Computed values

We ran optB86b-vdW on r²SCAN geometries on vacancy-mediated migration of zinc in Si2Ti (Cmcm, orthorhombic) (on Si's site, paired with a vacancy of Si, axes a < c < b) (remark: not checked against measurements; activation energies built on it missed their lab check) and found that its E_m along [100] is 0.67 eV, its upper limit of the migration energy within the (010) plane is 0.68 eV, its upper bound on the 3D migration barrier is 1.88 eV and its E_saddle,max (solute hops) − E_min (solute–vacancy pair) is 0.55 eV.
We ran HSE06 on the germanium-vacancy pair (Ge_Al–v_O) in α-Al2O3 (net spin 0 μB at charge +3 and 1 μB at charge +2, in a metastable form at charge +2) (remark: one charge is never the lowest (negative U); the pair isn't bound at some charges) and found that its (+3/+2) CTL above the VBM is 2.83 eV and its (+3/+2) CTL below the CBM is 5.28 eV.